We ran r2SCAN+SOC on VMoSi(10-10) surface (P-62m) (film thickness 17.2 Å) and found that its density of states within about 0.2 eV of the Fermi level is 0.608 states/eV per atom.
When La3Au2As4 (C2/m) is calculated with DFT (LDA), the density of states within about 0.2 eV of the Fermi level is 0.316 states/eV per atom.
When the (010) surface of Ga5Ge (Cmmm) (17.9 Å film) is calculated with DFT-r2SCAN, the density of states within about 0.2 eV of the Fermi level is 0.369 states/eV per atom.
We ran DFT-HSE06 on the (110) surface of Co2GaAl (Fm-3m) (10.0 Å film) and found that its density of states within about 0.2 eV of the Fermi level is 0.360 states/eV per atom.
When a thin (100)-oriented layer of YNiSiN (≈7-Å-thick layer with the outermost Ni substituted by Fe, indices in the ordered crystal's lattice basis) is calculated with DFT-HSE06, the density of states within about 0.2 eV of the Fermi level is 0.135 states/eV per atom, the spin polarisation near the Fermi level is 98.88 % and the largest spin moment on one atom is 2.812 μB.
We ran DFT-HSE06 on RhCu$_5$(101) surface (P4/mmm) (film thickness 10.0 Å) and found that its density of states within about 0.2 eV of the Fermi level is 0.362 states/eV per atom.
When the (110) surface of VMnRuCo (F-43m) (6.2 Å film) is calculated with DFT (LDA) (remark: doubtful), the density of states within about 0.2 eV of the Fermi level is 1.140 states/eV per atom, the spin polarisation near the Fermi level is 6.03 % and the largest spin moment on one atom is 3.735 μB.
We ran DFT-r2SCAN on IrRh$_2$Pt (R-3m) and found that its density of states within about 0.2 eV of the Fermi level is 1.238 states/eV per atom and its mean Fermi velocity is 4.769 10⁵ m/s.
We ran DFT (LDA) on an ultrathin sheet of VSn$_3$SSe$_7$ (Cm) (2 ML) and found that its density of states within about 0.2 eV of the Fermi level is 0.293 states/eV per atom and its largest spin moment on one atom is 0.000 μB.
When In$_4$GeS$_3$(100) surface (Pmmn) (film thickness 11.1 Å) is calculated with DFT-PBEsol, the density of states within about 0.2 eV of the Fermi level is 0.302 states/eV per atom.
We ran DFT-PBEsol on ScZr$_4$Co$_5$(101) surface (P4/mmm) (film thickness 9.2 Å) and found that its density of states within about 0.2 eV of the Fermi level is 0.824 states/eV per atom, its spin polarisation near the Fermi level is 4.10 % and its largest spin moment on one atom is 0.770 μB.
We ran DFT-r2SCAN on TiCu$_2$Al$_4$ (R3m) and found that its density of states within about 0.2 eV of the Fermi level is 0.466 states/eV per atom.
When CoCu$_2$(001) surface (I4/mmm) (film thickness 5.5 Å) is calculated with DFT-PBEsol, the density of states within about 0.2 eV of the Fermi level is 0.910 states/eV per atom, the spin polarisation near the Fermi level is -60.33 % and the largest spin moment on one atom is 1.591 μB.
When a thin (110)-oriented layer of MgZrAg (approximately 12 Å thick, indexed in the unit cell of the ordered structure) is calculated with DFT-PBEsol, the density of states within about 0.2 eV of the Fermi level is 0.772 states/eV per atom.
When Ba$_2$CuN$_2$ (I4/mmm) is calculated with DFT-r2SCAN, the density of states within about 0.2 eV of the Fermi level is 0.730 states/eV per atom.
When the (100) surface of TiPtPdAu (I-4m2) (3.9 Å film) is calculated with mBEEF, the density of states within about 0.2 eV of the Fermi level is 0.924 states/eV per atom.
We ran rev-vdW-DF2 on Nb$_5$VW$_4$ (P4/mmm) and found that its density of states within about 0.2 eV of the Fermi level is 0.850 states/eV per atom.
We ran DFT-HSE06 on Sc$_6$RuCo (I4/mmm) and found that its density of states within about 0.2 eV of the Fermi level is 0.444 states/eV per atom, its spin polarisation near the Fermi level is 76.58 % and its largest spin moment on one atom is 1.571 μB.
When Rh4Ni5 (I4/mmm) is calculated with r2SCAN+rVV10, the density of states within about 0.2 eV of the Fermi level is 0.935 states/eV per atom, the spin polarisation near the Fermi level is -28.01 % and the largest spin moment on one atom is 0.914 μB.
We ran DFT-HSE06 on the (001) surface of Ir2Ni (Immm) (11.7 Å film) and found that its density of states within about 0.2 eV of the Fermi level is 0.792 states/eV per atom.
We ran HISS on Y$_2$Ir$_3$Ga(10-10) surface (P6$_3$/mmc) (film thickness 9.5 Å) and found that its density of states within about 0.2 eV of the Fermi level is 0.444 states/eV per atom.
When NbRhNi(010) surface (Amm2) (film thickness 5.4 Å) is calculated with mBEEF, the density of states within about 0.2 eV of the Fermi level is 0.972 states/eV per atom.
When Sc$_2$PtSn (P2$_1$/m) is calculated with DFT-PBEsol, the density of states within about 0.2 eV of the Fermi level is 0.341 states/eV per atom, the shear modulus (Hill average) is 45.50 GPa, the Young's modulus (Hill average) is 119.1 GPa, the Poisson's ratio (Hill average) is 0.309, the longitudinal speed of sound in a polycrystal is 4.455 km/s and the transverse speed of sound in a polycrystal is 2.343 km/s.
When Sr$_2$In$_3$Bi$_2$ (C2/m) is calculated with DFT (LDA), the density of states within about 0.2 eV of the Fermi level is 0.486 states/eV per atom.